amorphous 1:1:4 indium-gallium-zinc oxide, H atom (neighbours Ga at 1.64 Å (which has 3 O), Zn at 1.83 Å (3 O); nearest O at 2.80 and 2.80 Å) at an O vacancy holding one H (charge +1; as H on metal; the missing O was bonded to 1 In, 1 Ga and 2 Zn; nearest metals Ga at 1.8 Å, Zn at 2.0 Å, In at 2.5 Å, Zn at 2.6 Å and Ga at 3.2 Å) by HSE06 on r2SCAN geometries (remark: such values missed their lab check, which had only other elements; a learned potential made the glass) => nuclear quadrupole coupling constant C_Q of ²H 0.062 MHz, asymmetry ηQ of the quadrupole coupling tensor 0.44
bare Al(111) substrate, ordered monolayer of the carboxylic acid C11H5F17O2 (R-COOH → RCOO* + ½ H2, R = 1H,1H,2H,2H-perfluorodecyl), 3.63 molecules per nm², 1 per cell by BEEF-vdW on rev-vdW-DF2 geometries (remark: not checked against measurements; a thicker slab binds a little more weakly) => monolayer formation energy per molecule from the uncoated substrate and the vapor (negative values favorable) -2.44 eV